DFT results

| Compound | Symmetry | Functional | Net magnetic moment [μB per atom] |
|---|---|---|---|
| AgGaMg2Te4 | I-42m | r2SCAN | 0.00 |